MgO (Fm-3m), Li on Mg's site next to N on O's site, charge +1, spin 1/2, about C1 symmetry, nucleus: O with 6 Mg at 2.09 to 2.14 Å, 2.79 Å from the atom with the most spin / r²SCAN on HSE06 geometries (remark: this charge is never the stable one) / ¹⁷O quadrupolar coupling constant C_Q: -0.76 MHz / net spin within the atom's Voronoi cell: 0.014 electrons
HfZrO4 (Pc), Al on Hf's site next to interstitial H, polar orthorhombic phase, Hf and Zr in alternate (001) planes, charge +1, spin 1/2, about C1 symmetry, nucleus: O with 1 H at 0.98 Å, 1 Al at 1.94 Å, 1 Zr at 2.43 Å and 1 Hf at 2.59 Å, 2.48 Å from the atom with the most spin / HSE06 (remark: a lower, rearranged state exists) / oxygen-17 hyperfine interaction tensor eigenvalue closest to zero: -11.5 MHz / intermediate-magnitude principal value of the ¹⁷O hyperfine tensor: -11.8 MHz / ¹⁷O principal hyperfine coupling constant (largest in magnitude): -46.0 MHz / core contribution to the ¹⁷O Fermi contact term: 9.13 MHz
hydroxylated α-cristobalite SiO2(101) (single silanols, 4.9 OH/nm²), band of the C-C stretch of CH bonded to two C and Hf (the lower in wavenumber of 2 such; 2 modes per cell) at the reacting site after the step O-H* + HfCp2Me2 → O-Hf(C5H5)2Me* + CH4, slab model with a cell area of 1.6 nm² / PBEsol (remark: not checked against measurements; the product may have lower forms) / infrared intensity I_⊥ (per cell, field perpendicular to the surface plane): 1.1 km/mol
amorphous In-Ga-Zn oxide (In:Ga:Zn = 1:3:6), O atom (bonded to 4 Zn at 1.95 to 2.02 Å), defect-free, quenched sample 5 / r2SCAN (remark: such values missed their lab check; a learned potential made the glass) / ¹⁷O C_Q: -0.95 MHz / asymmetry parameter of the nuclear quadrupole interaction: 0.31
zinc-blende InP (F-43m), Se on P's site next to a vacancy of In, charge -1, spin 1/2, about Cs symmetry, nucleus: P with 4 In at 2.56 to 2.57 Å, 4.05 Å from the atom with the most spin / HSE06 / net spin within the atom's Voronoi cell: 0.038 electrons / PAW-sphere s spin population of the atom: 0.002 electrons / p-projected spin magnetization within the atom's PAW sphere: 0.022 electrons
atomic N on the Si-terminated C49-TiSi2(021) surface, axes a < c < b, the most weakly bound atom of an adsorbed layer of 9.8 N atoms/nm² (8 per cell), with the others left on the surface, most stable site / rev-vdW-DF2 (remark: the real surface would probably be partly covered by its own adatoms; the layer reconstructs the surface, and other reconstructions may be lower; metastable, as a structure with one of the layer's atoms under the surface lies lower) / largest shift in a host atom's position caused by all nitrogen atoms in the cell: 1.33 Å / E_strain of the host lattice (whole cell, due to all N atoms): 6.33 eV
amorphous ZrSiO4 with one added Mo atom, net charge +4, mean of per-cell minimum-energy sites / r2SCAN (remark: a learned potential made the glass) / Bader effective charge of Mo, positive for electron loss: 2.29 e / total magnetic moment: 1 μB
substitutional In on an Hf site near the amorphous HfO2/amorphous In2O3 interface, 5.4 Å into amorphous HfO2 from interface 1, site bonded to 7 O, E_F at the VBM of amorphous In2O3, vs tetragonal In and hcp Hf / HISS (remark: one site in one model; a hybrid's energy for a metal is a doubtful reference; not checked against measurements) / defect formation energy in charge state 0: 8.32 eV / defect formation energy in charge state -1: 9.47 eV
gas-phase abstraction Cu(Me-amd) + CH3 → Cu(CH3NC(CH3)NCH2) + CH4, Me-amd: N,N'-dimethylacetamidinate / CCSD(T)//ωB97X-D3(BJ) (remark: the same calculation in ωB97M-V missed its lab check on transition metals' reaction enthalpies) / enthalpy change from reactants to products at 298 K: -103.7 kJ mol⁻¹
the reaction Si2H6* → SiH3SiH2* + H* on Si-terminated tetragonal MoSi2(112) precovered with 4.0 PF3 per nm², 1.24 nm² cell / harmonic transition-state theory on RPBE//rev-vdW-DF2 (remark: the layer has a lower arrangement that the search missed; the surface itself rearranges; counts from the reactant's rearranged layer; the top may be too high, as its layer is in a higher form than the reactant's; the search may have missed a lower arrangement of the layer) / log10 of the reactive uptake coefficient at 300 °C, excluding site blocking by the layer: -11.7
a-InGaZnO (In:Ga:Zn = 5:1:6), O atom (bonded to 1 Ga and 2 Zn; 1.74 Å from the defect) at interstitial H (charge -1; as a hydroxyl; nearest metals Zn at 2.5 Å, Zn at 2.6 Å, Ga at 2.6 Å, Zn at 2.7 Å and Zn at 3.0 Å) / HSE06 on r²SCAN geometries (remark: such values missed their lab check; a learned potential made the glass; it may ionize in a larger cell; metals trap two of the electrons, and in HSE06 such forms are almost never as stable as charge +1; includes a lasting rearrangement of the glass) / ¹⁷O C_Q: 4.38 MHz
bare monoclinic HfO2(001), surface Hf atom (bonded to 5 O, and to O of the adsorbate; 0.8 Å below the adsorbate-free surface's top heavy atom) beside intact adsorbed CO2, coverage 0.95 per nm² / HSE06 ΔSCF on r²SCAN+rVV10 geometries (remark: its lab check passed, but had no case like this; the surface is metastable, as it has a lower form; its calibration, in a metal, may not carry over; less sure for a transition metal in a compound) / Hf 4f7/2 binding energy (referenced to the vacuum level of the adsorbate-free surface, calibrated to one measured line): 22.25 eV